DFT results

1. Si(111), with one F on each top Si atom, etch step (*Si)3Si• + COF2(g) → (*Si)3SiF + COF(g) (the dangling bond taking F from COF2), 1.15 nm² cell: rev-vdW-DF2//r2SCAN+rVV10 (remark: r2SCAN+rVV10 missed its lab check on barriers; semilocal DFT tends to lower or remove radicals' barriers) activation barrier (from the adsorbed state) 0.96 eV, transition-state energy (relative to the separated reactants) 0.73 eV, reverse barrier (from the adsorbed products) 1.24 eV, overall barrier (largest rise from any state to a later one, desorption included) 0.96 eV
2. OH-terminated α-cristobalite SiO2(101), 4.9 single SiOH/nm², reaction O-Hf(OMe)3* + H → O-Hf(OMe)2* + MeOH (ligand's removal by a hydrogen atom; following O-H* + Hf(OMe)4 → O-Hf(OMe)3* + MeOH; the grafted Hf is bonded to one O and one OH of the surface), 1.63 nm² simulation cell: rev-vdW-DF2//r2SCAN+rVV10 (remark: not checked against measurements) activation barrier (from the adsorbed state) 0.39 eV, transition-state energy (relative to the separated reactants) 0.17 eV, reverse barrier (from the adsorbed products) 0.26 eV, overall barrier (largest rise from any state to a later one, desorption included) 0.82 eV